With r²SCAN, we obtain for Sc16Ge11I [P-4, No. 81] a net spin moment of 0.1 Bohr magnetons per atom. Calculations on AcNbO4 [P2/c] with r²SCAN+rVV10 yield a rigidity modulus of 50 GPa and an E-modulus of 133 GPa. Calculations on TlBiS2 [R-3m] with r²SCAN+rVV10 yield a volumetric mass density of 7.39 g/cc, an E_hull (compound itself excluded from the hull) of -21 meV atom⁻¹ and a cohesive energy of the solid of 3.24 eV atom⁻¹. Calculations on TiSi5O12 [C2] with derived from the study of a defect (r²SCAN, against HSE06's band edges), and from the study of self-trapping (r²SCAN, with the carrier's self-interaction removed) yield an energy change on substituting a proton for a hole of -1.75 eV.